DFT results

Within binary-encounter-Bethe (BEB) theory on Hartree-Fock orbitals with an ωB97M-V threshold, gaseous BCl2(OH) (name: dichloro(hydroxy)borane) (remark: not checked against measurements) is found to have a total electron-impact ionization cross section at 100 eV of 8.83 Å², a total electron-impact ionization cross section at 200 eV of 7.09 Å², a total electron-impact ionization cross section at 500 eV of 4.19 Å² and a total electron-impact ionization cross section at 1000 eV of 2.55 Å².

Within binary-encounter-Bethe (BEB) theory on Hartree-Fock orbitals with an ωB97M-V threshold, gaseous CFBr3 (name: tribromofluoromethane) (remark: not checked against measurements) is found to have a total electron-impact ionization cross section at 100 eV of 12.9 Å², a total electron-impact ionization cross section at 200 eV of 10.1 Å², a total electron-impact ionization cross section at 500 eV of 5.87 Å² and a total electron-impact ionization cross section at 1000 eV of 3.54 Å².

gaseous GaEtCl2 (name: dichloro(ethyl)gallium) was studied in binary-encounter-Bethe (BEB) theory on Hartree-Fock orbitals with an ωB97M-V threshold (remark: not checked against measurements), where its total electron-impact ionization cross section at 100 eV equals 13.7 Å², its total electron-impact ionization cross section at 200 eV equals 10.9 Å², its total electron-impact ionization cross section at 500 eV equals 6.51 Å² and its total electron-impact ionization cross section at 1000 eV equals 4.01 Å².

Within binary-encounter-Bethe (BEB) theory on Hartree-Fock orbitals with an ωB97M-V threshold, gaseous InCl2(OCH2CF3) (name: dichloro(2,2,2-trifluoroethoxo)indium) (remark: not checked against measurements) is found to have a total electron-impact ionization cross section at 100 eV of 16.7 Å², a total electron-impact ionization cross section at 200 eV of 14.3 Å², a total electron-impact ionization cross section at 500 eV of 9.03 Å² and a total electron-impact ionization cross section at 1000 eV of 5.65 Å².

gaseous RhClBr (name: bromochlororhodium) was studied in binary-encounter-Bethe (BEB) theory on Hartree-Fock orbitals with an ωB97M-V threshold (remark: not checked against measurements; Hartree-Fock's electronic state may differ from DFT's), where its total electron-impact ionization cross section at 100 eV equals 11.2 Å², its total electron-impact ionization cross section at 200 eV equals 8.81 Å², its total electron-impact ionization cross section at 500 eV equals 5.17 Å² and its total electron-impact ionization cross section at 1000 eV equals 3.13 Å².

Within binary-encounter-Bethe (BEB) theory on Hartree-Fock orbitals with an ωB97M-V threshold, gaseous WF5(NHtBu) (name: (tert-butylamido)pentafluorotungsten) (remark: not checked against measurements; Hartree-Fock's electronic state may differ from DFT's) is found to have a total electron-impact ionization cross section at 100 eV of 18.9 Å², a total electron-impact ionization cross section at 200 eV of 16.6 Å², a total electron-impact ionization cross section at 500 eV of 10.5 Å² and a total electron-impact ionization cross section at 1000 eV of 6.60 Å².

gaseous AlF2Br (name: bromodifluoroaluminium) was studied in binary-encounter-Bethe (BEB) theory on Hartree-Fock orbitals with an ωB97M-V threshold (remark: not checked against measurements), where its total electron-impact ionization cross section at 100 eV equals 7.40 Å², its total electron-impact ionization cross section at 200 eV equals 6.13 Å², its total electron-impact ionization cross section at 500 eV equals 3.75 Å² and its total electron-impact ionization cross section at 1000 eV equals 2.32 Å².

Within binary-encounter-Bethe (BEB) theory on Hartree-Fock orbitals with an ωB97M-V threshold, gaseous GeF(NH2) (name: amidofluorogermanium) (remark: not checked against measurements) is found to have a total electron-impact ionization cross section at 100 eV of 6.35 Å², a total electron-impact ionization cross section at 200 eV of 5.22 Å², a total electron-impact ionization cross section at 500 eV of 3.16 Å² and a total electron-impact ionization cross section at 1000 eV of 1.94 Å².

gaseous AsO(OH) (name: hydroxooxoarsenic) was studied in binary-encounter-Bethe (BEB) theory on Hartree-Fock orbitals with an ωB97M-V threshold (remark: not checked against measurements), where its total electron-impact ionization cross section at 100 eV equals 6.18 Å², its total electron-impact ionization cross section at 200 eV equals 5.16 Å², its total electron-impact ionization cross section at 500 eV equals 3.15 Å² and its total electron-impact ionization cross section at 1000 eV equals 1.94 Å².

Within binary-encounter-Bethe (BEB) theory on Hartree-Fock orbitals with an ωB97M-V threshold, gaseous SiMe3(NCO) (name: (isocyanato)trimethylsilane) (remark: not checked against measurements) is found to have a total electron-impact ionization cross section at 100 eV of 15.2 Å², a total electron-impact ionization cross section at 200 eV of 12.3 Å², a total electron-impact ionization cross section at 500 eV of 7.26 Å² and a total electron-impact ionization cross section at 1000 eV of 4.42 Å².

Within binary-encounter-Bethe (BEB) theory on Hartree-Fock orbitals with an ωB97M-V threshold, gaseous V(O)Me3 (name: trimethyloxovanadium) (remark: not checked against measurements; Hartree-Fock's electronic state may differ from DFT's) is found to have a total electron-impact ionization cross section at 100 eV of 13.7 Å², a total electron-impact ionization cross section at 200 eV of 11.1 Å², a total electron-impact ionization cross section at 500 eV of 6.67 Å² and a total electron-impact ionization cross section at 1000 eV of 4.08 Å².

Within binary-encounter-Bethe (BEB) theory on Hartree-Fock orbitals with an ωB97M-V threshold, gaseous TaF5(NHMe2) (name: (dimethylamine)pentafluorotantalum) (remark: not checked against measurements; Hartree-Fock's electronic state may differ from DFT's) is found to have a total electron-impact ionization cross section at 100 eV of 14.5 Å², a total electron-impact ionization cross section at 200 eV of 13.1 Å², a total electron-impact ionization cross section at 500 eV of 8.47 Å² and a total electron-impact ionization cross section at 1000 eV of 5.35 Å².

Within binary-encounter-Bethe (BEB) theory on Hartree-Fock orbitals with an ωB97M-V threshold, gaseous HfH3Cl (name: chlorotrihydridohafnium) (remark: not checked against measurements; Hartree-Fock's electronic state may differ from DFT's) is found to have a total electron-impact ionization cross section at 100 eV of 8.34 Å², a total electron-impact ionization cross section at 200 eV of 6.39 Å², a total electron-impact ionization cross section at 500 eV of 3.65 Å² and a total electron-impact ionization cross section at 1000 eV of 2.19 Å².

Within binary-encounter-Bethe (BEB) theory on Hartree-Fock orbitals with an ωB97M-V threshold, gaseous ScOCl (name: chlorooxoscandium) (remark: not checked against measurements; Hartree-Fock's electronic state may differ from DFT's) is found to have a total electron-impact ionization cross section at 100 eV of 8.37 Å², a total electron-impact ionization cross section at 200 eV of 6.75 Å², a total electron-impact ionization cross section at 500 eV of 4.03 Å² and a total electron-impact ionization cross section at 1000 eV of 2.46 Å².

gaseous TeO2Cl2 (name: dichlorodioxotellurium) was studied in binary-encounter-Bethe (BEB) theory on Hartree-Fock orbitals with an ωB97M-V threshold (remark: not checked against measurements), where its total electron-impact ionization cross section at 100 eV equals 11.7 Å², its total electron-impact ionization cross section at 200 eV equals 9.53 Å², its total electron-impact ionization cross section at 500 eV equals 5.69 Å² and its total electron-impact ionization cross section at 1000 eV equals 3.47 Å².

Within binary-encounter-Bethe (BEB) theory on Hartree-Fock orbitals with an ωB97M-V threshold, gaseous La(OH)3 (name: trihydroxolanthanum) (remark: not checked against measurements; Hartree-Fock's electronic state may differ from DFT's) is found to have a total electron-impact ionization cross section at 100 eV of 10.5 Å², a total electron-impact ionization cross section at 200 eV of 8.86 Å², a total electron-impact ionization cross section at 500 eV of 5.43 Å² and a total electron-impact ionization cross section at 1000 eV of 3.35 Å².

gaseous n-C5H12 (name: pentane) was studied in binary-encounter-Bethe (BEB) theory on Hartree-Fock orbitals with an ωB97M-V threshold (remark: not checked against measurements), where its total electron-impact ionization cross section at 100 eV equals 13.3 Å², its total electron-impact ionization cross section at 200 eV equals 10.5 Å², its total electron-impact ionization cross section at 500 eV equals 6.14 Å² and its total electron-impact ionization cross section at 1000 eV equals 3.71 Å².

gaseous SiMe3Br (name: bromotrimethylsilane) was studied in binary-encounter-Bethe (BEB) theory on Hartree-Fock orbitals with an ωB97M-V threshold (remark: not checked against measurements), where its total electron-impact ionization cross section at 100 eV equals 15.2 Å², its total electron-impact ionization cross section at 200 eV equals 11.6 Å², its total electron-impact ionization cross section at 500 eV equals 6.63 Å² and its total electron-impact ionization cross section at 1000 eV equals 3.97 Å².